Simulation summary

We ran DFT (PBEsol) on the AsCs₂Tl (010) surface (space group P2₁/m) (thickness t = 9.9 Å) and found that its surface energy is 0.2 J/m2.
When a neutral vacancy on the Rh sublattice in GeLa₂Rh₃ (space group P6₃/mmc) (36-atom cell, chemical potentials of the pure elements) is calculated with DFT (PBEsol), the defect formation energy is 2.0 eV.
When Au₃LuPd (space group Cm) is calculated with HSE06 hybrid DFT (remark: doubtful: it includes the strain energy of another functional's geometry), the energy of mixing from LuPd4 and LuAu4 in the I4/m structure is -32.34 meV/atom.
We ran r2SCAN meta-GGA on Mn substituting for Ta in TaS2 (space group R-3m) (1 in 8) and found that its density of states within about 0.4 eV of the Fermi level is 0.419 states/eV per atom, its spin polarisation near the Fermi level is 10.48 % and its largest spin moment on one atom is 3.907 μB.
We ran DFT (PBEsol) on AlGa₃La (space group I4mm) and found that its lowest optical phonon at the zone centre (negative if imaginary) is 60.03 cm⁻¹.
When the AgHfMgZr (110) surface (space group P4mm) (thickness t = 8.9 Å) is calculated with DFT-LDA (remark: doubtful: it includes the strain energy of another functional's geometry), the surface energy is 1.7 J/m2.
We ran r²SCAN+rVV10 on Hf replacing Sr in Cu₂O₃Sr (space group Cmmm) (1/6 substitution) (remark: doubtful: it includes the strain energy of another functional's geometry) and found that its substitution energy is -1.1 eV.
When a neutral Ge vacancy in Ti2NbGe2 (space group P4/mbm) (40-atom cell) is calculated with OFR2, the density of states within about 0.4 eV of the Fermi level is 0.636 states/eV per atom.
We ran rev-vdW-DF2 on GeN₄SiZr (space group I2₁2₁2₁) and found that its calculated widest gap near the Fermi level is 2.547 eV and its calculated gap between filled and empty levels is 2.547 eV.
We ran r²SCAN+rVV10 on Hg replacing Cu in CuO₃Y (space group Pbcm) (1/8 substitution) and found that its net spin moment of the cell is 1 μB and its largest spin moment on one atom is 0.231 μB.
When the barium calcium tungstate (010) surface (space group C2/m) (thickness t = 8.8 Å) is calculated with DFT (PBEsol), the ionization energy is 5.4 eV.
When Sc replacing Mg (site 3 of 3) in Mg₅P₈ (space group C2/m) (1/10 substitution) is calculated with HSE06 hybrid DFT, the calculated widest gap near the Fermi level is 1.138 eV and the calculated gap between filled and empty levels is 0.000 eV.
We ran DFT (PBEsol) on Au replacing Ag in AgCuGeTe₄Zn (space group I4̄) (1/4 substitution) and found that its density of states within about 0.4 eV of the Fermi level is 0.204 states/eV per atom.
When a neutral Al vacancy (site 5 of 5) in Ti4CuAl5 (space group P3m1) (40-atom cell) is calculated with HSE06 hybrid DFT, the density of states within about 0.4 eV of the Fermi level is 0.509 states/eV per atom.
When Cd replacing Mg in Cu₃Mg₂P (space group P6₃/mmc) (1/12 substitution) is calculated with r²SCAN+D3(BJ), the substitution energy is 0.7 eV.
We ran HISS on Sn2O3 (space group C2/m) and found that its mean electron mass is 0.36 m_e.